Sr3Al2O6 (Pa-3): calculated and measured properties

### Formation energy
| source | value | notes |
|---|---|---|
| r2SCAN+rVV10 | -3.272 eV/atom | calculated |
| experiment | -844.79 kcal/mol, or -3.3303 eV/atom | formation enthalpy, 298 K |
| experiment | -3544.7 kJ/mol, or -3.3398 eV/atom | formation enthalpy, 298 K |

### Band gap
| source | value | notes |
|---|---|---|
| r2SCAN+rVV10 | 4.59 eV | calculated |
| HSE06 hybrid DFT | 5.70 eV | calculated |
| experiment | 6.3 eV | - |